Relaxed structures from a DFT study of interstitial C at the coincidence interface of C54 TiSi2(001) with Si-terminated 3C-SiC(111)

They can include metastable forms and reference structures, such as a clean host or a free molecule. Learned potentials proposed many of the starting structures, and made any amorphous part.

A slab (C29Si70Ti21, net moment 1 μB), relaxed in r2SCAN with the first 23 atoms held:
120
Lattice="7.1153 4.1324 0 -7.1577 4.1324 0 0 0 36.32" pbc="T T F"
Si 2.013 2.316 14.02
Si -1.06 2.913 13.993
Si 0.956 5.28 13.977
Si -2.12 5.855 14.02
Si -0.066 8.226 14.012
Si -4.133 3.515 14.056
Si 4.022 4.667 14.057
C -3.802 5.279 14.547
C 0.277 1.771 14.618
C -0.731 4.649 14.614
C -2.76 2.281 14.693
C 5.426 3.492 14.686
C 2.333 4.121 14.692
C 1.263 7.054 14.693
Ti -1.344 1.059 16.422
Si 0.933 2.021 16.514
Si -1.376 4.418 16.481
Ti 0.907 5.341 16.52
Si -3.173 2.805 16.6
Si 2.775 3.618 16.587
Si -6.112 3.726 16.58
Si -1.448 6.82 16.588
Ti -3.806 5.271 16.728
Si 2.005 2.318 6.502
Si -1.057 2.916 6.504
Si -4.112 3.499 6.5
Si 4.035 4.677 6.502
Si 0.968 5.273 6.504
Si -2.089 5.854 6.5
Si -0.063 8.226 6.503
C 0.304 1.733 7.103
C -2.753 2.316 7.102
C 5.397 3.494 7.097
C 2.332 4.092 7.1
C -0.728 4.682 7.11
C -3.79 5.271 7.102
C 1.301 7.046 7.101
Si 0.304 1.729 9.001
Si -2.756 2.318 8.999
Si 5.394 3.498 8.995
Si 2.331 4.09 8.998
Si -0.733 4.682 9.003
Si -3.792 5.273 8.999
Si 1.302 7.044 9
C -1.395 1.134 9.616
C 3.695 2.912 9.617
C 0.629 3.502 9.615
C -2.433 4.091 9.619
C -5.487 4.682 9.621
C 2.664 5.857 9.62
C -0.396 6.454 9.614
Si -1.398 1.134 11.507
Si 3.695 2.909 11.511
Si 0.625 3.494 11.501
Si -2.439 4.093 11.512
Si -5.484 4.683 11.516
Si 2.671 5.859 11.512
Si -0.405 6.46 11.501
C 1.986 2.336 12.121
C -1.083 2.905 12.113
C -4.131 3.482 12.143
C 0.964 5.272 12.117
C -2.089 5.87 12.121
C -0.07 8.229 12.126
C 4.029 4.672 12.152
Ti -0.233 3.202 18.559
Si -0.169 0.465 18.713
Si -2.613 1.71 18.679
Ti -4.901 3.177 18.686
Ti 4.452 3.218 18.679
Si 2.182 4.672 18.695
Si -0.288 5.94 18.737
Si 2.098 1.777 18.827
Si -2.564 4.634 18.832
Si -0.267 1.81 20.798
Ti -2.605 3.167 20.844
Si -0.197 4.582 20.808
Ti 2.152 3.227 20.857
Si -4.977 4.567 20.865
Si 4.576 4.585 20.863
Si 2.094 5.943 20.862
Si -2.644 5.967 20.873
Ti -0.25 7.334 20.854
Ti 0.96 1.136 22.971
Si -1.376 2.538 22.959
Si 3.367 2.523 23.004
Si -3.818 3.879 22.986
Si 0.913 3.859 22.964
Si 5.675 3.855 22.969
Ti -1.421 5.262 22.981
Ti 3.329 5.255 23.002
Si 0.98 6.66 22.962
Ti -1.418 1.124 25.058
Si -3.769 2.537 25.114
Si 0.978 2.557 25.098
Si -6.197 3.851 25.082
Si -1.438 3.853 25.112
Ti -3.807 5.267 25.143
Ti 0.966 5.257 25.069
Si -1.415 6.662 25.15
Si 3.308 3.853 25.185
Si -0.136 0.554 27.123
Si -0.258 5.822 27.144
Si -2.636 1.726 27.176
Si 2.066 1.862 27.272
Ti -0.272 3.139 27.329
Ti -4.958 3.276 27.289
Si -2.55 4.545 27.259
Si 2.09 4.621 27.271
Ti 4.531 3.106 27.42
Si -0.011 7.445 29.011
Ti -2.618 3.023 29.298
Si -3.846 5.255 29.284
Si -0.567 1.467 29.449
Ti 1.691 3.311 29.411
Si 4.107 4.739 29.39
Ti -1.06 5.207 29.417
Si 1.893 5.877 29.364
C -0.435 3.27 29.651
Si 4.408 2.751 30.49

A slab (C28Si70Ti21, net moment 1 μB), relaxed in r2SCAN with the first 23 atoms held:
119
Lattice="7.1153 4.1324 0 -7.1577 4.1324 0 0 0 36.32" pbc="T T F"
Si 2.013 2.316 14.02
Si -1.06 2.913 13.993
Si 0.956 5.28 13.977
Si -2.12 5.855 14.02
Si -0.066 8.226 14.012
Si -4.133 3.515 14.056
Si 4.022 4.667 14.057
C -3.802 5.279 14.547
C 0.277 1.771 14.618
C -0.731 4.649 14.614
C -2.76 2.281 14.693
C 5.426 3.492 14.686
C 2.333 4.121 14.692
C 1.263 7.054 14.693
Ti -1.344 1.059 16.422
Si 0.933 2.021 16.514
Si -1.376 4.418 16.481
Ti 0.907 5.341 16.52
Si -3.173 2.805 16.6
Si 2.775 3.618 16.587
Si -6.112 3.726 16.58
Si -1.448 6.82 16.588
Ti -3.806 5.271 16.728
Si 2.006 2.318 6.502
Si -1.057 2.916 6.505
Si -4.112 3.499 6.5
Si 4.035 4.677 6.502
Si 0.969 5.273 6.504
Si -2.089 5.854 6.5
Si -0.063 8.226 6.503
C 0.304 1.733 7.103
C -2.753 2.316 7.103
C 5.397 3.494 7.098
C 2.332 4.092 7.1
C -0.728 4.682 7.11
C -3.79 5.271 7.102
C 1.301 7.046 7.101
Si 0.304 1.729 9.001
Si -2.756 2.318 8.999
Si 5.394 3.498 8.995
Si 2.331 4.09 8.998
Si -0.733 4.682 9.003
Si -3.792 5.273 8.999
Si 1.302 7.044 9
C -1.395 1.134 9.617
C 3.695 2.912 9.617
C 0.629 3.503 9.615
C -2.433 4.091 9.619
C -5.487 4.682 9.622
C 2.664 5.857 9.62
C -0.396 6.454 9.615
Si -1.398 1.134 11.507
Si 3.695 2.909 11.511
Si 0.625 3.494 11.501
Si -2.439 4.093 11.512
Si -5.484 4.683 11.516
Si 2.671 5.859 11.512
Si -0.405 6.46 11.501
C 1.986 2.336 12.121
C -1.083 2.905 12.113
C -4.131 3.482 12.143
C 0.964 5.272 12.117
C -2.089 5.87 12.121
C -0.07 8.229 12.126
C 4.029 4.672 12.152
Ti -0.232 3.201 18.558
Si -0.168 0.466 18.714
Si -2.613 1.711 18.681
Ti -4.9 3.177 18.685
Ti 4.453 3.22 18.679
Si 2.183 4.674 18.694
Si -0.287 5.942 18.738
Si 2.099 1.777 18.826
Si -2.562 4.634 18.832
Si -0.261 1.812 20.802
Ti -2.597 3.167 20.848
Si -0.195 4.581 20.805
Ti 2.156 3.228 20.853
Si -4.968 4.566 20.862
Si 4.582 4.585 20.864
Si 2.096 5.945 20.864
Si -2.64 5.969 20.869
Ti -0.244 7.336 20.857
Ti 0.968 1.131 22.967
Si -1.37 2.532 22.972
Si 3.371 2.525 22.996
Si -3.817 3.872 22.982
Si 0.919 3.865 22.96
Si 5.681 3.862 22.981
Ti -1.419 5.265 22.973
Ti 3.335 5.254 23
Si 0.985 6.667 22.972
Ti -1.379 1.129 25.099
Si -3.76 2.528 25.116
Si 1.005 2.556 25.075
Si -6.219 3.851 25.119
Si -1.446 3.871 25.1
Ti -3.803 5.262 25.125
Ti 0.966 5.258 25.072
Si -1.4 6.669 25.143
Si 3.339 3.858 25.17
Si -2.603 1.738 27.191
Si 2.091 1.864 27.221
Si -0.259 5.852 27.156
Si -0.086 0.603 27.251
Ti -0.237 3.218 27.259
Ti -4.956 3.256 27.291
Si -2.555 4.543 27.261
Si 2.113 4.606 27.251
Ti 4.534 3.103 27.396
Si -0.219 7.411 29.021
Ti -2.88 3.033 29.271
Si -3.817 5.305 29.303
Ti 1.871 3.252 29.384
Si 4.106 4.757 29.379
Ti -1.068 5.068 29.42
Si 1.806 5.797 29.354
Si -0.507 2.41 29.708
Si 4.588 2.785 30.402

A slab (C28Si70Ti21, net moment 1 μB), relaxed in r2SCAN with the first 23 atoms held:
119
Lattice="7.1153 4.1324 0 -7.1577 4.1324 0 0 0 36.32" pbc="T T F"
Si 2.013 2.316 14.02
Si -1.06 2.913 13.993
Si 0.956 5.28 13.977
Si -2.12 5.855 14.02
Si -0.066 8.226 14.012
Si -4.133 3.515 14.056
Si 4.022 4.667 14.057
C -3.802 5.279 14.547
C 0.277 1.771 14.618
C -0.731 4.649 14.614
C -2.76 2.281 14.693
C 5.426 3.492 14.686
C 2.333 4.121 14.692
C 1.263 7.054 14.693
Ti -1.344 1.059 16.422
Si 0.933 2.021 16.514
Si -1.376 4.418 16.481
Ti 0.907 5.341 16.52
Si -3.173 2.805 16.6
Si 2.775 3.618 16.587
Si -6.112 3.726 16.58
Si -1.448 6.82 16.588
Ti -3.806 5.271 16.728
Si 2.006 2.318 6.502
Si -1.057 2.916 6.505
Si -4.112 3.499 6.5
Si 4.035 4.677 6.502
Si 0.969 5.273 6.504
Si -2.089 5.854 6.5
Si -0.063 8.226 6.504
C 0.304 1.733 7.104
C -2.753 2.316 7.103
C 5.397 3.494 7.098
C 2.332 4.092 7.1
C -0.728 4.682 7.111
C -3.79 5.271 7.102
C 1.302 7.046 7.101
Si 0.304 1.729 9.001
Si -2.756 2.318 8.999
Si 5.394 3.498 8.995
Si 2.331 4.09 8.998
Si -0.733 4.682 9.003
Si -3.792 5.273 8.999
Si 1.302 7.043 9
C -1.395 1.134 9.617
C 3.695 2.912 9.617
C 0.629 3.503 9.615
C -2.433 4.091 9.619
C -5.487 4.682 9.622
C 2.664 5.857 9.62
C -0.396 6.454 9.615
Si -1.398 1.134 11.507
Si 3.695 2.909 11.511
Si 0.625 3.494 11.501
Si -2.439 4.093 11.512
Si -5.484 4.683 11.516
Si 2.671 5.859 11.512
Si -0.405 6.46 11.501
C 1.986 2.336 12.121
C -1.083 2.905 12.113
C -4.131 3.482 12.143
C 0.964 5.272 12.117
C -2.089 5.87 12.121
C -0.07 8.229 12.126
C 4.029 4.672 12.152
Ti -0.23 3.204 18.558
Si -0.165 0.468 18.716
Si -2.611 1.714 18.68
Ti -4.899 3.179 18.683
Ti 4.455 3.221 18.679
Si 2.185 4.675 18.694
Si -0.289 5.941 18.739
Si 2.101 1.778 18.828
Si -2.561 4.631 18.83
Si -0.264 1.816 20.802
Ti -2.6 3.168 20.85
Si -0.194 4.582 20.807
Ti 2.148 3.232 20.854
Si -4.97 4.566 20.863
Si 4.581 4.584 20.863
Si 2.09 5.945 20.858
Si -2.636 5.971 20.865
Ti -0.246 7.337 20.861
Ti 0.969 1.141 22.968
Si -1.363 2.543 22.978
Si 3.365 2.526 22.975
Si -3.822 3.869 22.986
Si 0.917 3.872 22.978
Si 5.688 3.871 22.978
Ti -1.417 5.258 22.973
Ti 3.334 5.272 22.991
Si 0.987 6.661 22.976
Ti -1.407 1.128 25.099
Si -3.755 2.539 25.136
Si 0.979 2.551 25.098
Si -6.2 3.856 25.095
Si -1.468 3.859 25.126
Si 3.318 3.869 25.092
Ti -3.789 5.276 25.107
Ti 0.938 5.273 25.116
Si -1.384 6.651 25.114
Si -0.079 0.601 27.163
Si 2.103 1.799 27.226
Ti 4.487 3.136 27.209
Si 2.125 4.555 27.216
Si -2.599 1.732 27.264
Ti -4.97 3.207 27.317
Ti -0.242 3.209 27.299
Si -2.606 4.588 27.294
Si -0.327 5.885 27.257
Si 0.168 7.463 29.085
Si -4.216 4.897 29.259
Si 2.443 5.723 29.263
Ti -2.444 3.02 29.391
Ti 2.237 3.198 29.379
Ti -1.846 5.944 29.421
Si -0.097 1.805 29.498
Si 4.678 4.489 29.455
Si -0.059 4.174 29.824

A slab (C29Si70Ti21, net moment 7 μB), relaxed in r2SCAN with the first 23 atoms held:
120
Lattice="7.1153 4.1324 0 -7.1577 4.1324 0 0 0 36.32" pbc="T T F"
Si 2.013 2.316 14.02
Si -1.06 2.913 13.993
Si 0.956 5.28 13.977
Si -2.12 5.855 14.02
Si -0.066 8.226 14.012
Si -4.133 3.515 14.056
Si 4.022 4.667 14.057
C -3.802 5.279 14.547
C 0.277 1.771 14.618
C -0.731 4.649 14.614
C -2.76 2.281 14.693
C 5.426 3.492 14.686
C 2.333 4.121 14.692
C 1.263 7.054 14.693
Ti -1.344 1.059 16.422
Si 0.933 2.021 16.514
Si -1.376 4.418 16.481
Ti 0.907 5.341 16.52
Si -3.173 2.805 16.6
Si 2.775 3.618 16.587
Si -6.112 3.726 16.58
Si -1.448 6.82 16.588
Ti -3.806 5.271 16.728
Si 2.005 2.319 6.498
Si -1.055 2.909 6.499
Si -4.116 3.5 6.498
Si 4.033 4.681 6.498
Si 0.971 5.271 6.499
Si -2.091 5.861 6.495
Si -0.061 8.222 6.5
C 0.308 1.728 7.106
C -2.754 2.319 7.104
C 5.396 3.499 7.101
C 2.334 4.09 7.103
C -0.729 4.681 7.102
C -3.789 5.272 7.103
C 1.302 7.042 7.105
Si 0.305 1.727 9.002
Si -2.756 2.319 9
Si 5.393 3.499 8.996
Si 2.332 4.089 8.999
Si -0.733 4.682 8.998
Si -3.791 5.273 9
Si 1.302 7.042 9.002
C -1.395 1.135 9.617
C 3.696 2.912 9.618
C 0.629 3.503 9.613
C -2.432 4.092 9.618
C -5.486 4.681 9.623
C 2.664 5.856 9.621
C -0.397 6.454 9.614
Si -1.398 1.135 11.507
Si 3.695 2.909 11.511
Si 0.625 3.494 11.5
Si -2.438 4.093 11.511
Si -5.484 4.683 11.517
Si 2.671 5.859 11.512
Si -0.405 6.46 11.5
C 1.986 2.336 12.121
C -1.083 2.905 12.113
C -4.131 3.482 12.143
C 0.964 5.272 12.117
C -2.089 5.87 12.121
C -0.07 8.229 12.125
C 4.029 4.672 12.152
Ti -0.232 3.202 18.559
Si -0.168 0.465 18.713
Si -2.612 1.71 18.679
Ti -4.9 3.177 18.686
Ti 4.452 3.218 18.678
Si 2.183 4.672 18.695
Si -0.287 5.94 18.737
Si 2.099 1.777 18.828
Si -2.562 4.634 18.832
Si -0.263 1.81 20.798
Ti -2.602 3.167 20.844
Si -0.194 4.581 20.808
Ti 2.156 3.226 20.857
Si -4.973 4.567 20.865
Si 4.579 4.585 20.863
Si 2.098 5.942 20.862
Si -2.641 5.966 20.872
Ti -0.247 7.333 20.853
Ti 0.964 1.137 22.971
Si -1.371 2.538 22.959
Si 3.372 2.523 23.004
Si -3.814 3.88 22.986
Si 0.917 3.859 22.964
Si 5.679 3.856 22.969
Ti -1.416 5.263 22.981
Ti 3.333 5.255 23.002
Si 0.984 6.661 22.962
Ti -1.411 1.125 25.057
Si -3.763 2.537 25.114
Si 0.984 2.557 25.098
Si -6.191 3.851 25.082
Si -1.432 3.853 25.112
Ti -3.8 5.267 25.142
Ti 0.972 5.258 25.068
Si -1.409 6.662 25.15
Si 3.314 3.853 25.185
Si -0.131 0.553 27.123
Si -0.251 5.822 27.144
Si -2.63 1.726 27.176
Si 2.072 1.861 27.272
Ti -0.266 3.138 27.329
Ti -4.951 3.276 27.289
Si -2.543 4.545 27.26
Si 2.096 4.621 27.271
Ti 4.538 3.105 27.42
Si -0.004 7.445 29.011
Ti -2.611 3.022 29.298
Si -3.839 5.255 29.284
Si -0.561 1.465 29.45
Ti 1.698 3.31 29.41
Si 4.113 4.738 29.39
Ti -1.051 5.206 29.417
Si 1.9 5.877 29.364
C -0.427 3.269 29.651
Si 4.416 2.75 30.49
